tetragonal ordered InSb2O4Br0.5Cl0.5 (I4/mmm) | LDA (remark: doubtful: it includes the strain energy of another functional's geometry) | energy of mixing ΔE_mix (reference states: InSb2O4Br and InSb2O4Cl, both in space group P4/mmm) 2.038 meV/atom